Within r²SCAN-D4//ωB97X-D3(BJ), gaseous ZnH(OEt) (name: ethoxohydridozinc) (remark: not checked against measurements; the ion is at best metastable) is found to have an adiabatic EA of 0.05 eV and an anion VDE of 0.98 eV.

gaseous AlH2(NiPr2) (name: (diisopropylamido)dihydridoaluminium) was studied in PBE0-D3(BJ)//ωB97X-D3(BJ) (remark: not checked against measurements; the ion is at best metastable), where its adiabatic EA equals 0.08 eV and its anion VDE equals 0.73 eV.

Within ωB97M-V//ωB97X-D3(BJ), gaseous Pt(CO)(CNMe) (name: carbonyl(methyl isocyanide)platinum) (remark: not checked against measurements) is found to have an adiabatic EA of 0.49 eV.

gaseous SeOCl2 (name: dichlorooxoselenium) was studied in B2GP-PLYP-D3(BJ)//ωB97X-D3(BJ), where its adiabatic EA equals 2.82 eV.

gaseous SbH(NHMe)2 (name: hydridobis(methylamido)antimony) was studied in r²SCAN-D4//ωB97X-D3(BJ) (remark: not checked against measurements; the ion is at best metastable), where its adiabatic EA equals -0.05 eV and its anion VDE equals 0.91 eV.

Within ωB97M-V//ωB97X-D3(BJ), gaseous ZnMe(CH2Ph) (name: (benzyl)(methyl)zinc) (remark: not checked against measurements; the ion is at best metastable) is found to have an adiabatic EA of -0.22 eV and an anion VDE of 0.47 eV.

gaseous IrCp(C2H4)(CO) (name: carbonyl(cyclopentadienyl)(ethylene)iridium) was studied in r²SCAN-D4//ωB97X-D3(BJ) (remark: not checked against measurements; the ion is at best metastable; a dipole-bound anion wouldn't show in this basis), where its adiabatic EA equals -0.22 eV.

Within CCSD(T)//ωB97X-D3(BJ), gaseous dmap (name: 1-dimethylamino-2-propoxyl radical) is found to have an adiabatic EA of 1.92 eV.

gaseous SnH3(NEt2) (name: (diethylamido)trihydridotin) was studied in B2GP-PLYP-D3(BJ)//ωB97X-D3(BJ) (remark: not checked against measurements; the ion is at best metastable), where its adiabatic EA equals -0.25 eV and its anion VDE equals 1.19 eV.

Within ωB97M-V//ωB97X-D3(BJ), gaseous Fe(NO)2 (name: dinitrosyliron) (remark: not checked against measurements; spin-contaminated; a species has a lower electronic state than the one used; the ion may have a lower form) is found to have an adiabatic EA of 0.99 eV and an anion VDE of 1.91 eV.

Within ωB97M-V//ωB97X-D3(BJ), gaseous CoF(CO)2 (name: dicarbonylfluorocobalt) (remark: not checked against measurements; unsure, as CCSD(T) disagrees; spin-contaminated) is found to have an adiabatic EA of 1.41 eV.

gaseous Mo(O2CH)2 (name: bis(formato)molybdenum) was studied in PBE0-D3(BJ)//ωB97X-D3(BJ) (remark: not checked against measurements; a ground state's spin is unsure), where its electron affinity (adiabatic, anion rearranged) equals 0.73 eV and its vertical detachment energy of the rearranged anion equals 2.76 eV.